Calculations on monoclinic BiTl5Te4 (C2/m) with DFT-PBEsol yield a Debye temperature from elastic constants of 101.1 K.
With HSE03, we obtain for the (11-20) surface of Ti2PtAgAl2 (P-6m2) (8.8 Å film) a work function φ of 4.71 eV.
Calculations on the tetragonal Al5Ni2Co2Ru(1 1 0) surface (P4mm) (8.2 Å thick layer) with DFT-PBEsol yield an average distance from each atom to its closest neighbor of 2.424 Å, a film thickness t from the outermost nuclear positions of 6.329 Å and a shortest nearest-neighbor distance of 2.341 Å.
Calculations on an In-on-Si substitution in stannite-type HgCu2SiTe4 (substituted fraction x = 1/5) with DFT-r2SCAN yield a cell length a of 6.156 Å, a length of lattice vector c of 11.98 Å, an average distance from the dopant site to its 4 nearest neighbors of 2.781 Å and a change in average atomic volume of 1.335 %.
With MACE-MPA-0 (machine-learned potential), we obtain for a Sb-on-Pb substitution (site 7 of 9) in trigonal Pb5Ge3O11 (P3) (substituted fraction x = 1/15) a substitutional energy of 0.22 eV.
Calculations on Cd substituting for Ga (site 5 of 6) in Ga6AlSb7 (P1) (1 in 12) with DFT-PBEsol (remark: doubtful) yield a substitutional energy of 0.54 eV.
With DFT-r2SCAN, we obtain for Al substituting for Si in LaScRhSi2 (I-4m2) (1 in 10) a length of lattice vector c of 11.23 Å, an average distance from the dopant site to its 5 nearest neighbors of 2.635 Å and a change in average atomic volume of 0.927 %.
With DFT (LDA), we obtain for a freestanding sheet of monoclinic AsSeCl (C2/m) (3 monolayers) a VBM depth below vacuum of 6.13 eV.
Calculations on rhombohedral AlCu2Co2 (R-3m) with MACE-MPA-0 (machine-learned potential) yield an atomic volume of 11.8 Å³/atom.
With DFT-r2SCAN, we obtain for monoclinic Nb2TiSi3Ge3 (C2) a theoretical density of 6.508 g/cm3, an average distance from each atom to its closest neighbor of 2.612 Å, a cell length a of 4.854 Å, a length of lattice vector b of 8.434 Å, a length of lattice vector c of 6.679 Å and a β (conventional cell) of 90.14 deg.
Calculations on the tetragonal MoV(1 0 1) surface (P4/nmm) (10.9 Å thick layer) with r2SCAN+D3(BJ)+SOC yield a N(E) within ~0.2 eV of EF of 0.856 states/eV per atom.
With DFT-PBEsol, we obtain for a Co-on-Ti substitution in hexagonal InTi2N (P63/mmc) (substituted fraction x = 1/16) a N(E) within ~0.4 eV of EF of 0.545 states/eV per atom, a degree of spin polarisation around EF of -6.26 %, a total spin moment ms of the cell of 1.987 μ_B and a maximum site-projected spin moment of 1.342 μ_B.
Calculations on the monoclinic CdSbO2Cl(1 1 0) surface (P21/m) (13.2 Å thick layer) with DFT-r2SCAN yield a conduction band minimum below the vacuum level of 3.57 eV.
Calculations on a W-on-Pd substitution in A15 PdV3 (Pm-3n) (substituted fraction x = 1/8) with vdW-DF3-opt2 yield a N(E) within ~0.4 eV of EF of 1.231 states/eV per atom.
With DFT-r2SCAN, we obtain for Ga substituting for Sn in CaMn2SnO6 (R3) (1 in 4) a cell length a of 5.239 Å, a length of lattice vector c of 14.08 Å, an average distance from the dopant site to its 6 nearest neighbors of 2.029 Å and a change in average atomic volume of -2.860 %.
With DFT-PBEsol, we obtain for trigonal PbFe2Sr2BaO9 (P-3m1) a net spin moment of 0.48 Bohr magnetons per atom.